Calculated properties

1. Sc4GaGeC2 in P-6m2: r2SCAN hyperbolic bandwidth 0.56 eV, average interband ε₂ between 800 and 2500 nm 14
2. Sn2RuLa8 in C2/m: r2SCAN hyperbolic bandwidth 0.00 eV, average interband ε₂ between 800 and 2500 nm 41
3. In3Au2Y in Pmc21: r2SCAN hyperbolic bandwidth 0.00 eV, average interband ε₂ between 800 and 2500 nm 62
4. Al3AgTi2 in R-3m: r2SCAN hyperbolic bandwidth 0.00 eV, average interband ε₂ between 800 and 2500 nm 35
5. Ag2Zn7Al2 in C2/m: r2SCAN hyperbolic bandwidth 0.00 eV, average interband ε₂ between 800 and 2500 nm 63
6. Ca3NiPd in P21/m: r2SCAN hyperbolic bandwidth 0.00 eV, average interband ε₂ between 800 and 2500 nm 35
7. ordered Ba0.5Ca0.5Al2 in P-3m1: r2SCAN hyperbolic bandwidth 0.00 eV, average interband ε₂ between 800 and 2500 nm 46
8. Zn11La in I41/amd: r2SCAN hyperbolic bandwidth 0.00 eV, average interband ε₂ between 800 and 2500 nm 50
9. GaCdRh2 in P4/mmm: r2SCAN hyperbolic bandwidth 0.00 eV, average interband ε₂ between 800 and 2500 nm 19
10. In2YSr in P4/mmm: r2SCAN hyperbolic bandwidth 0.00 eV, average interband ε₂ between 800 and 2500 nm 23
11. ordered Sr0.5Ca0.5Sn3 in R-3m: r2SCAN hyperbolic bandwidth 0.00 eV, average interband ε₂ between 800 and 2500 nm 63
12. Pd6Sr2BP in R-3m: r2SCAN hyperbolic bandwidth 0.00 eV, average interband ε₂ between 800 and 2500 nm 29